Simulation summary

Calculations on TiAg6Al2 (I4/mmm) with r²SCAN yield a volumetric mass density of 8.26 g/cm³, a formation energy ΔEcp relative to the most competing phases of 32 meV per atom, a cohesive energy (E_coh) of 3.36 eV per atom and a D(EF) of 0.34 per eV per atom. With r²SCAN, we obtain for AuBBaK2O3 (P63/mmc) a volumetric mass density of 4.30 g/cm³, a formation energy ΔEcp relative to the most competing phases of 72 meV per atom and a cohesive energy (E_coh) of 4.75 eV per atom. With r²SCAN, we obtain for the zirconium niobium carbide Zr2NbC3 (Fddd) a volumetric mass density of 6.96 g/cm³, a formation energy ΔEcp relative to the most competing phases of -1 meV per atom, a cohesive energy (E_coh) of 7.68 eV per atom and a D(EF) of 0.25 per eV per atom. With r²SCAN, we obtain for filled skutterudite Fe4P12U a volumetric mass density of 5.95 g/cm³, a formation energy ΔEcp relative to the most competing phases of -38 meV per atom and a cohesive energy (E_coh) of 4.36 eV per atom. With r²SCAN, we obtain for Sc3Zr3In2 (R-3m) a volumetric mass density of 5.86 g/cm³, a formation energy ΔEcp relative to the most competing phases of 46 meV per atom, a cohesive energy (E_coh) of 4.54 eV per atom and a D(EF) of 1.01 per eV per atom. With r2SCAN+rVV10, we obtain for the lithium gallium selenide LiGaSe2 (I-42d) a volumetric mass density of 4.24 g/cm³, a formation energy ΔEcp relative to the most competing phases of -75 meV per atom and a cohesive energy (E_coh) of 3.56 eV per atom. In experiments on LiGaSe2 (Pna21), the density is 4.24 g/cm³ (single crystal, calculated from X-ray cell). With r²SCAN, we obtain for C3GeTa4 (R-3m) a volumetric mass density of 13.73 g/cm³, a formation energy ΔEcp relative to the most competing phases of 27 meV per atom, a cohesive energy (E_coh) of 7.92 eV per atom and a D(EF) of 0.39 per eV per atom. Calculations on KCuSe2 (P4/mbm) with r²SCAN yield a volumetric mass density of 4.16 g/cm³, a formation energy ΔEcp relative to the most competing phases of 30 meV per atom and a cohesive energy (E_coh) of 3.13 eV per atom. With r²SCAN, we obtain for As20CsSc24Te8 (P3m1) a volumetric mass density of 4.58 g/cm³, a formation energy ΔEcp relative to the most competing phases of 41 meV per atom, a cohesive energy (E_coh) of 4.76 eV per atom and a D(EF) of 0.16 per eV per atom. Calculations on CsLuAu2Sb2 (P63/mmc) with PBEsol yield a volumetric mass density of 9.03 g/cm³ and a D(EF) of 0.23 per eV per atom. Calculations on the tantalum beryllium boride Ta3Be2B4 (C2/m) with r²SCAN yield a volumetric mass density of 11.64 g/cm³, a formation energy ΔEcp relative to the most competing phases of -4 meV per atom, a cohesive energy (E_coh) of 6.99 eV per atom and a D(EF) of 0.17 per eV per atom. Calculations on the thorium hafnium carbide ThHf7C8 (Fm-3m) with LDA yield a volumetric mass density of 12.81 g/cm³, a formation energy ΔEcp relative to the most competing phases of 132 meV per atom and a D(EF) of 0.16 per eV per atom. Calculations on the lithium calcium erbium oxide LiCa3ErO5 (C2) with r2SCANh yield a volumetric mass density of 4.78 g/cm³ and a formation energy ΔEcp relative to the most competing phases of 43 meV per atom. Calculations on intermetallic La4FeIr5 (C2) with r²SCAN yield a volumetric mass density of 11.98 g/cm³, a formation energy ΔEcp relative to the most competing phases of 113 meV per atom, a cohesive energy (E_coh) of 6.20 eV per atom and a D(EF) of 0.60 per eV per atom. Calculations on ilmenite NaO3Sb (R-3) with rev-vdW-DF2 yield a volumetric mass density of 4.83 g/cm³ and a formation energy ΔEcp relative to the most competing phases of -85 meV per atom. In the lab, NaO3Sb (R-3) shows a density of 4.82 g/cm³ (brizziite, specific gravity). With r²SCAN, we obtain for the chromium iron carbide Cr2FeC2 (Cmcm) a volumetric mass density of 6.78 g/cm³, a formation energy ΔEcp relative to the most competing phases of 149 meV per atom, a cohesive energy (E_coh) of 5.23 eV per atom and a D(EF) of 0.58 per eV per atom. With r²SCAN, we obtain for BaSi2S5 (I-42m) a volumetric mass density of 2.30 g/cm³, a formation energy ΔEcp relative to the most competing phases of 81 meV per atom and a cohesive energy (E_coh) of 4.47 eV per atom. Calculations on the lanthanum gallium nitride La2GaN3 (C2/c) with r2SCAN+rVV10 yield a volumetric mass density of 6.99 g/cm³, a formation energy ΔEcp relative to the most competing phases of -33 meV per atom and a cohesive energy (E_coh) of 5.65 eV per atom. Measurements on La2GaN3 (phase not stated) find a density of 6.97 g/cm³ (167 K, calculated from X-ray cell). With r²SCAN, we obtain for Ba3Si4Te (Pnma) a volumetric mass density of 3.93 g/cm³, a formation energy ΔEcp relative to the most competing phases of 36 meV per atom and a cohesive energy (E_coh) of 4.22 eV per atom. Calculations on the sodium calcium cobalt nitride Na5Ca7Co4N12 (Pm) with PBEsol yield a volumetric mass density of 3.28 g/cm³, a formation energy ΔEcp relative to the most competing phases of 65 meV per atom and a D(EF) of 0.52 per eV per atom. Calculations on Sn3Te4 (R-3m) with r2SCAN+rVV10 yield a volumetric mass density of 6.47 g/cm³, a formation energy ΔEcp relative to the most competing phases of -1 meV per atom, a cohesive energy (E_coh) of 3.17 eV per atom and a D(EF) of 0.48 per eV per atom. Calculations on GeNa2O3 (Cmc21) with PBEsol yield a volumetric mass density of 3.32 g/cm³ and a formation energy ΔEcp relative to the most competing phases of -53 meV per atom. Measurements on it find a density of 3.31 g/cm³ (orthorhombic). Calculations on forsterite (Mg2SiO4) (Pnma) with r²SCAN yield a volumetric mass density of 3.25 g/cm³, a formation energy ΔEcp relative to the most competing phases of -27 meV per atom and a cohesive energy (E_coh) of 5.85 eV per atom. Experiment gives it a density of 3.21 g/cm³ (orthorhombic, 298 K). With r²SCAN, we obtain for CeNbC2 (Pnma) a volumetric mass density of 7.41 g/cm³, a cohesive energy (E_coh) of 6.90 eV per atom and a D(EF) of 0.633 per eV per atom. Calculations on Mg2NiPt9 (P4/mmm) with r²SCAN yield a volumetric mass density of 17.35 g/cm³, a formation energy ΔEcp relative to the most competing phases of 6 meV per atom, a cohesive energy (E_coh) of 5.38 eV per atom and a D(EF) of 0.92 per eV per atom. Calculations on the magnesium rhodium silicide MgRh2Si (Fm-3m) with r2SCAN+rVV10 yield a volumetric mass density of 8.20 g/cm³, a formation energy ΔEcp relative to the most competing phases of -14 meV per atom, a cohesive energy (E_coh) of 5.37 eV per atom and a D(EF) of 0.23 per eV per atom. Calculations on Zr6Hg6C5 (P-3m1) with r²SCAN yield a volumetric mass density of 10.14 g/cm³, a formation energy ΔEcp relative to the most competing phases of 12 meV per atom, a cohesive energy (E_coh) of 5.05 eV per atom and a D(EF) of 0.28 per eV per atom. With BEEF-vdW, we obtain for intermetallic Ni5PtZn2 (I4/mmm) a volumetric mass density of 10.31 g/cm³, a formation energy ΔEcp relative to the most competing phases of 50 meV per atom and a D(EF) of 0.80 per eV per atom. Calculations on the scandium tantalum carbide Sc3TaC4 (Pm-3m) with r²SCAN yield a volumetric mass density of 6.29 g/cm³, a formation energy ΔEcp relative to the most competing phases of 175 meV per atom, a cohesive energy (E_coh) of 6.85 eV per atom and a D(EF) of 0.40 per eV per atom. With r²SCAN, we obtain for Zn4GaAlAs2Se4 (C2) a volumetric mass density of 5.00 g/cm³, a formation energy ΔEcp relative to the most competing phases of 24 meV per atom and a cohesive energy (E_coh) of 3.07 eV per atom. Calculations on Ca3N2 (C2/m) with r²SCAN yield a volumetric mass density of 2.83 g/cm³, a formation energy ΔEcp relative to the most competing phases of 54 meV per atom and a cohesive energy (E_coh) of 4.06 eV per atom. When Ca3N2 (Ia-3) is measured, the density is 2.63 g/cm³ (given as specific gravity). Calculations on the magnesium iron oxide MgFeO2 (P21/c) with r2SCAN+U yield a volumetric mass density of 4.75 g/cm³ and a formation energy ΔEcp relative to the most competing phases of 8 meV per atom.